Q: What does DFT-r2SCAN give for a neutral Sn-on-Ge antisite (next to 6 Se) in Sn₃Ge₃Se₅Te [P1] (36-atom simulation cell, with respect to the elemental phases)?
A: The energy of formation is -0.51 eV.

Q: What does r²SCAN+SOC give for a (010)-oriented Ti₃Ir surface [Immm] (6.6 Å thick) (remark: doubtful: it includes the strain energy of another functional's geometry)?
A: The surface energy per unit area is 2.28 J/m^2.

Q: What does DFT-r2SCAN give for Ag incorporated on the Pd sublattice in ZrPd₂O₆ [P3̄1m] (1 out of 6)?
A: The M_tot per cell is 1 μ_B and the maximum atom-resolved spin moment is 0.403 μ_B.

Task: estimate the DFT-PBEsol result for a freestanding sheet of ordered Sb₂S₀.₅Te₂.₅.
Answer: a 4.170 Å, b lattice parameter 7.213 Å and thickness between the outermost atoms 7.357 Å

Task: estimate the MS-PBEl result for Mg5NiZn4 [P4/mmm] (remark: doubtful: it includes the strain energy of another functional's geometry).
Answer: heat of formation -0.09 eV atom⁻¹

Task: estimate the DFT-PBEsol result for InSn₅Ge₆Si₄ [P1] (long dopant–dopant distance) (remark: doubtful: the reference from which the result counts may be unsound).
Answer: pair interaction energy E_int (negative values indicate attraction) 0.165 eV

Q: What does SCAN give for beta-PbO2 [P42/mnm]?
A: The theoretical electronic gap between occupied and empty levels is 0.000 eV.

Q: What does DFT-PBEsol give for a (10-10) film of Mg2Co3Ga (about 8 Å thick (on the ordered crystal's own axes), with Fe for the outermost Co)?
A: The mean nearest-neighbour distance is 2.451 Å, the thickness between the outermost atoms is 7.073 Å and the nearest-neighbour distance from a substitution site to the rest of the slab is 2.343 Å.